Within r2SCAN+rVV10, TlLaTiS4 (P21/m) is found to have a Bader volume averaged over Tl sites of 31.2 Å^3, a Bader volume averaged over La sites of 21.2 Å^3, a Bader volume averaged over Ti sites of 9.8 Å^3 and a Bader volume averaged over S sites of 30.9 Å^3. SnBa₃Te₄ (P4/mmm, No. 123) was studied in r2SCAN+rVV10, where its energy above the hull (EAH) equals 59 meV per atom, its cohesive energy (E_coh) equals 4.12 eV/atom, its volumetric mass density equals 5.32 g/cc and its formation enthalpy with spin-orbit coupling equals -1.589 eV/atom. Within r2SCAN, GaPtRhZr (I4̄m2, No. 119) is found to have an ε_1 at 633 nm of 12 and an imaginary part of the dielectric function at 633 nm of 27. Within r2SCAN, β-tridymite SiO2 (P63/mmc) is found to have a stiffness coefficient c11 of 242 GPa, a stiffness coefficient c12 of 132 GPa, a stiffness coefficient c13 of 99.8 GPa, a stiffness coefficient c33 of 272 GPa and a stiffness coefficient c44 of 49.1 GPa. Gd₃La₁₃O₂₄ (P1, No. 1) was studied in r2SCAN, where its energy above the hull (EAH) equals 10 meV per atom, its cohesive energy (E_coh) equals 6.96 eV/atom and its volumetric mass density equals 6.18 g/cc. Within r2SCAN, SnV₈Hf₃ (P3m1, No. 156) is found to have a smallest vanadium–vanadium separation d_min of 2.54 Å, a nearest-neighbour bond length d(Hf–V) of 2.99 Å and a nearest-neighbour bond length d(V–Sn) of 3.03 Å. Ga₅InMg₇ (Imm2, No. 44) was studied in r2SCAN, where its indium 5s density of states at the Fermi energy per eV per indium atom equals 0.13, its indium 5p density of states at the Fermi energy per eV per indium atom equals 0.43, its gallium 4s density of states at the Fermi energy per eV per gallium atom equals 0.11 and its gallium 4p density of states at the Fermi energy per eV per gallium atom equals 0.40. AlSeO₄F (C2/c, No. 15) was studied in r2SCAN, where its electron effective mass equals 0.59 mₑ. ZnCo₅Ge₃ (P6₃/mcm, No. 193) was studied in r2SCAN, where its electronic density of states at the Fermi level N(E_F) equals 0.44 per eV per atom. Within r2SCAN, Ca2RuGa2 (Immm) is found to have a G of 26.5 GPa, a modulus of elasticity of 68.6 GPa, a Poisson coefficient of 0.30, a volumetric mass density of 4.84 g/cc, a bulk modulus (K) of 55.8 GPa and a universal anisotropy index A^U of 4.0. PbIn2Br8 (C2/c) was studied in r2SCAN+rVV10, where its electron occupation of the 6s subshell per lead atom equals 2.0, its occupied Pb 6s band center relative to the valence band maximum equals -6.48 eV, its electron occupation of the 6p subshell per lead atom equals 1.3, its electron occupation of the 5s subshell per indium atom equals 0.9, its occupied In 5s band center relative to the valence band maximum equals -5.82 eV and its electron occupation of the 5p subshell per indium atom equals 1.4. Within r2SCAN+rVV10 shifted to the HSE06 gap, In₂ZnTe₄ (P4̄2m, No. 111) is found to have a theoretical absorption edge offset above E_g of 0.07 eV, a direct absorption edge (α = 10 μm⁻¹) of 2.45 eV, a direct-transition absorption coefficient α(589 nm) of 5.3 per μm and an ideal PCE at 0.5 μm absorber thickness (direct transitions only) of 28.5 %. Within r2SCAN, Pd2Cu5Au5 (C2/m) is found to have a reflectivity (450 nm) of 55 %, a reflectivity (550 nm) of 62 %, a reflectivity (633 nm) of 66 % and a reflectivity (650 nm) of 67 %. Within r2SCAN, Ni₅SbAs (P4/mmm, No. 123) is found to have a Bader volume averaged over Ni sites of 11.6 Å^3, a Bader volume averaged over Sb sites of 16.8 Å^3 and a Bader volume averaged over As sites of 15.0 Å^3. Within r2SCAN+rVV10, C₁₆H₁₂BClN₂ (P2₁, No. 4) is found to have a Bader volume averaged over C sites of 10.7 Å^3, a Bader volume averaged over H sites of 6.3 Å^3, a Bader volume averaged over B sites of 2.3 Å^3, a Bader volume averaged over N sites of 14.7 Å^3 and a Bader volume averaged over Cl sites of 29.4 Å^3. Pr3Pt3Sb4 (I-43d) was studied in r2SCAN, where its praseodymium 5d density of states at the Fermi energy per eV per praseodymium atom equals 0.66, its platinum 5d density of states at the Fermi energy per eV per platinum atom equals 0.44, its antimony 5s density of states at the Fermi energy per eV per antimony atom equals 0.030 and its antimony 5p density of states at the Fermi energy per eV per antimony atom equals 0.78.